DFT results

At the rSCAN level, tetragonal Ru$_2$Al$_3$ (space group I4/mmm) (remark: doubtful: the average over energy may be far from the value at the Fermi level itself, and can even change the other way) shows an electronic density of states near the Fermi level (within about 0.2 eV) of 0.232 states/eV per atom.
At the DFT-LDA level, nickel shows an electronic density of states near the Fermi level (within about 0.2 eV) of 1.759 states/eV per atom, an avg. Fermi velocity v$_F$ of 2.722 10⁵ m/s, a spin polarization near the Fermi level of -79.04 % and a maximum spin magnetic moment on a single atom of 0.603 μ_B. Measurements on Ni (Fm-3m) find an ordered moment of 0.6 μB (fcc, for Ni, 0 K, neutron diffraction).
At the WC level, L12 VPd$_3$ (+4.5% axial strain along [001] at fixed cross-section) shows an electronic density of states near the Fermi level (within about 0.2 eV) of 1.269 states/eV per atom, a spin polarization near the Fermi level of 85.55 % and a maximum spin magnetic moment on a single atom of 1.389 μ_B.
According to DFT-LDA, gamma titanium aluminide (+1% axial strain along [001] at fixed cross-section) has an electronic density of states near the Fermi level (within about 0.2 eV) of 0.919 states/eV per atom, an avg. Fermi velocity v$_F$ of 3.673 10⁵ m/s, a strain energy E$_s$ of 0.561 meV per atom and an axial stress under uniaxial loading (tensile positive) of 1.803 GPa.
According to DFT (PBEsol), tetragonal RhPd$_8$ (space group I4/mmm) ((001) biaxial strain, ε$_∥$ = +2.25%, ε$_⊥$ = 0) has an electronic density of states near the Fermi level (within about 0.2 eV) of 2.280 states/eV per atom, a strain energy E$_s$ of 19.05 meV per atom and a half-trace of the in-plane stress tensor (compression negative) of 8.802 GPa.
At the r2SCAN-L level, Li8Ag (space group I4/mmm) shows an electronic density of states near the Fermi level (within about 0.2 eV) of 0.451 states/eV per atom.
According to WC, tetragonal ZrAgGe$_2$ (space group P4/nmm) (remark: doubtful) has an electronic density of states near the Fermi level (within about 0.2 eV) of 0.463 states/eV per atom.
According to rev-vdW-DF2, tetragonal Al$_3$Mo$_2$Cu (space group P4/mmm) has an electronic density of states near the Fermi level (within about 0.2 eV) of 0.545 states/eV per atom.
According to HSE06 hybrid DFT, PbMgSe2 (space group P4/mmm) has an electronic density of states near the Fermi level (within about 0.2 eV) of 0.187 states/eV per atom.
According to mBEEF, monoclinic ZrTiSe$_4$ (space group P2/m) (-3% equibiaxial strain in (001)) has an electronic density of states near the Fermi level (within about 0.2 eV) of 0.105 states/eV per atom.
At the DFT-LDA level, trigonal TaNbInGe (space group P$\bar{3}$m1) shows an electronic density of states near the Fermi level (within about 0.2 eV) of 0.719 states/eV per atom.
According to HSE03, tetragonal Sr$_2$InBi$_5$ (space group I4/mmm) (Fmmm symmetry prior to relaxation) has an electronic density of states near the Fermi level (within about 0.2 eV) of 0.525 states/eV per atom and an E − E(I4/mmm) of 0.00 meV per atom.
At the WC level, Fe5Sn (space group P-3m1) (-4.5% biaxial strain in the (0001) plane) shows an electronic density of states near the Fermi level (within about 0.2 eV) of 0.785 states/eV per atom, a spin polarization near the Fermi level of -21.39 % and a maximum spin magnetic moment on a single atom of 2.328 μ_B.
According to MS0, Ta2Ir (space group I4/mmm) has an electronic density of states near the Fermi level (within about 0.2 eV) of 0.879 states/eV per atom and an avg. Fermi velocity v$_F$ of 4.079 10⁵ m/s.
At the HSE06 hybrid DFT level, tetragonal Sr$_4$Au$_3$Sb (space group I4/mmm) shows an electronic density of states near the Fermi level (within about 0.2 eV) of 0.499 states/eV per atom, a G$_{Hill}$ of 19.62 GPa, an E$_{Hill}$ of 50.25 GPa, a second-order elastic constant C$_{11}$ of 61.67 GPa, a second-order elastic constant C$_{12}$ of 29.91 GPa and a second-order elastic constant C$_{13}$ of 23.35 GPa.
At the TM level, orthorhombic TiV$_4$Mo (space group Cmmm) shows an electronic density of states near the Fermi level (within about 0.2 eV) of 1.302 states/eV per atom.
At the r2SCAN meta-GGA level, rutile TaO2 (space group P42/mnm) (-2.4% biaxial strain in the (110) plane) shows an electronic density of states near the Fermi level (within about 0.2 eV) of 0.325 states/eV per atom, a strain energy E$_s$ of 31.63 meV per atom and a half-trace of the in-plane stress tensor (compression negative) of -18.66 GPa.
At the HSE06 hybrid DFT level, tetragonal Sc$_4$CoCu$_3$ (space group P4/mmm) shows an electronic density of states near the Fermi level (within about 0.2 eV) of 0.539 states/eV per atom, a spin polarization near the Fermi level of 10.13 %, a G$_{Hill}$ of 45.28 GPa, an E$_{Hill}$ of 115.7 GPa, a second-order elastic constant C$_{11}$ of 140.3 GPa and a second-order elastic constant C$_{12}$ of 64.13 GPa.
At the TM level, ZrRuCuAl (space group F-43m) shows an electronic density of states near the Fermi level (within about 0.2 eV) of 0.599 states/eV per atom and an avg. Fermi velocity v$_F$ of 4.411 10⁵ m/s.
At the HISS level, tetragonal Mo$_2$Ag$_2$NiAl$_3$ (space group P4mm) shows an electronic density of states near the Fermi level (within about 0.2 eV) of 0.229 states/eV per atom, a spin polarization near the Fermi level of -14.43 % and a maximum spin magnetic moment on a single atom of 1.911 μ_B.
According to OFR2, tetragonal BaCaPd$_2$Si$_2$ (space group P4mm) (lattice parameters set to BaCaNi$_2$Si$_2$ values) has an electronic density of states near the Fermi level (within about 0.2 eV) of 0.675 states/eV per atom.
According to WC, hexagonal NiAuCu$_3$In (space group P$\bar{6}$m2) has an electronic density of states near the Fermi level (within about 0.2 eV) of 0.394 states/eV per atom.
According to HSE06 hybrid DFT, Nb3Se (space group Pm-3n) has an electronic density of states near the Fermi level (within about 0.2 eV) of 0.484 states/eV per atom.
At the r2SCAN meta-GGA level, rhombohedral NiAlAsSe (space group R3m) (lattice parameters set to ZnAlAsSe values) shows an electronic density of states near the Fermi level (within about 0.2 eV) of 0.496 states/eV per atom, an avg. Fermi velocity v$_F$ of 3.039 10⁵ m/s, a spin polarization near the Fermi level of -43.49 % and a maximum spin magnetic moment on a single atom of 1.267 μ_B.
At the r2SCAN meta-GGA level, trigonal MgHg$_2$Te$_3$ (space group P$\bar{3}$m1) shows an electronic density of states near the Fermi level (within about 0.2 eV) of 0.518 states/eV per atom.
According to r2SCAN meta-GGA, cubic NaHg (space group Pm$\bar{3}$m) has an electronic density of states near the Fermi level (within about 0.2 eV) of 0.408 states/eV per atom, an avg. Fermi velocity v$_F$ of 10.73 10⁵ m/s and an E − E(Cmcm) of 8.57 meV per atom.
At the r2SCAN+rVV10+SOC level, orthorhombic Mo$_2$IrAg$_2$Pt$_3$ (space group Pmm2) shows an electronic density of states near the Fermi level (within about 0.2 eV) of 0.876 states/eV per atom.
According to HSE06 hybrid DFT, hexagonal BaCo$_2$Si (space group P6$_3$/mmc) has an electronic density of states near the Fermi level (within about 0.2 eV) of 0.281 states/eV per atom, a spin polarization near the Fermi level of -10.15 % and a maximum spin magnetic moment on a single atom of 1.996 μ_B.
At the DFT-LDA level, tetragonal FeIrNi$_6$ (space group P4/mmm) shows an electronic density of states near the Fermi level (within about 0.2 eV) of 1.560 states/eV per atom, a spin polarization near the Fermi level of -36.81 %, a G$_{Hill}$ of 106.0 GPa, an E$_{Hill}$ of 280.0 GPa, a second-order elastic constant C$_{11}$ of 435.6 GPa and a second-order elastic constant C$_{12}$ of 137.2 GPa.
According to MS1, alpha-tungsten monoboride (space group I4$_1$/amd) (-0.5% equibiaxial strain in (110)) has an electronic density of states near the Fermi level (within about 0.2 eV) of 0.288 states/eV per atom.
According to HSE06 hybrid DFT, tetragonal HfMn$_2$Zn$_3$ (space group P4/mmm) (remark: not the ground state) has an electronic density of states near the Fermi level (within about 0.2 eV) of 0.382 states/eV per atom, a spin polarization near the Fermi level of -3.23 %, a G$_{Hill}$ of 45.10 GPa, an E$_{Hill}$ of 114.9 GPa, a second-order elastic constant C$_{11}$ of 112.7 GPa and a second-order elastic constant C$_{12}$ of 77.47 GPa.
At the PBEsol+D3 level, tetragonal BaAgZn$_6$ (space group P4/mmm) shows an electronic density of states near the Fermi level (within about 0.2 eV) of 0.499 states/eV per atom.